Within r2SCAN meta-GGA, CeU₃Pu₂N₆ in C2/m, no. 12 is found to have a magnetisation μ0M of 0.28 T and a spin polarization of the density of states at the Fermi level of 39 %. Within r2SCAN+U, Cs2U2O5F2 in C2/m is found to have an electron effective mass for density of states calculations of 6.6 m_e, a conduction-band effective DOS at 300 K of 4.3e+20 cm^-3, an energy offset of the next same-spin conduction band of 0.10 eV, a valence-band hole effective mass of 42 m_e, a valence band DOS mass of 24 m_e and an effective density of states in the valence band at 300 K of 2.9e+21 cm^-3. Ra₃Zr₂S₇ in I4/mmm, no. 139 was studied in r2SCAN+rVV10, where its electron effective mass m* equals 0.30 m_e. Within r2SCAN meta-GGA, WMo8 in I4/mmm is found to have a L* value of 81, a CIELAB a* (+ red, − green) of 1, a b* of -1 and a metric chroma C*ab of 1. Na₂USe₄ in Cmmm, no. 65 was studied in r2SCAN+rVV10, where its electric field gradient Vzz at Na equals 0.34 ×10²¹ V/m², its ηQ(Na) equals 0.38, its magnitude of the Na quadrupole coupling constant equals 0.862 MHz and its highest nuclear quadrupole resonance frequency of sodium equals 0.442 MHz. Pt₈Al₂Si in C2/m, no. 12 was studied in r2SCAN meta-GGA, where its calculated band-gap energy (incl. SOC) equals 0.00 eV. KCaPSe₄ in P2₁/m, no. 11 was studied in r2SCAN+rVV10, where its mean net atomic charge of K from Bader analysis equals 0.84 e, its mean net atomic charge of Ca from Bader analysis equals 1.52 e, its mean net atomic charge of P from Bader analysis equals 0.55 e and its mean net atomic charge of Se from Bader analysis equals -0.73 e. Within r2SCAN meta-GGA, Ba₂BeN₂ in I4/mmm, no. 139 is found to have a formation energy per atom of -0.86 eV per atom. Within r2SCAN shifted to the HSE06 gap, RbHg(HF2)F4 in P-1 is found to have a zero-frequency electronic refractive index of 1.69, an electronic contribution to the dielectric constant of 2.85, a RI at 589 nm of 1.77, a static electronic birefringence of 0.414, a refractive-index anisotropy at 589 nm of 0.526 and a direct absorption onset at α = 1 μm⁻¹ of 2.90 eV. Within r2SCAN+rVV10, RbBaAsI₆ in P312, no. 149 is found to have an average volume per atom of 48.1 Å³/atom. Zr₄InC₂S in P6̄m2, no. 187 was studied in r2SCAN meta-GGA, where its mean interband ε″ (800–2500 nm) equals 31. Cs₃Sr₂PaS₆ in C2/m, no. 12 was studied in r2SCAN+rVV10 shifted to the HSE06 gap, where its zero-frequency electronic refractive index equals 2.06, its electronic contribution to the dielectric constant equals 4.24, its RI at 589 nm equals 2.14, its static electronic birefringence equals 0.019, its refractive-index anisotropy at 589 nm equals 0.025 and its Abbe value equals 16.